Computed values

* HfSn2Se6 [C2/m, #12], neutral interstitial Se, 27-atom supercell, elemental reference states: PBE+D3(BJ) defect formation energy 0.9 eV
* ordered Mg0.5Zn0.5Se [P3m1, #156], neutral vacant Mg site (site 3 of 3), 36-atom supercell, elemental reference states: PET-OMat-S (machine-learned potential) defect formation energy 4.5 eV
* PtNiSi2 [P4mm, #99], neutral vacant Ni site, 32-atom supercell, elemental reference states: LDA defect formation energy 1.9 eV
* Pt3PdSi4 [Pm], neutral Pt vacancy (site 1 of 3), 32-atom cell, from the pure elements: r²SCAN defect formation energy 1.9 eV
* ordered Ta0.5Nb0.5C [P3m1, #156], neutral vacant Ta site, 36-atom supercell, elemental reference states: RPBE (remark: doubtful: it includes the strain energy of another functional's geometry) defect formation energy 3.8 eV
* loellingite FeAs2, neutral Ar interstitial defect, supercell size: 24 atoms, chemical potential limit: Fe-rich: rVV10 (remark: doubtful: it includes the strain energy of another functional's geometry) defect formation energy 10.0 eV
* AuCu3-type YIn3, neutral antisite In on the Y sublattice, supercell size: 32 atoms, chemical potential limit: In-rich: r²SCAN (remark: doubtful: it includes the strain energy of another functional's geometry) defect formation energy 1.0 eV
* PtPdSi2 [Pmn21, #31], neutral vacant Si site (site 2 of 2), 32-atom supercell, +1.6% in-plane biaxial strain, (001)-oriented in the ordered crystal's frame, pure-element reservoirs: PET-MAD-S 1.6 (machine-learned potential) defect formation energy 1.1 eV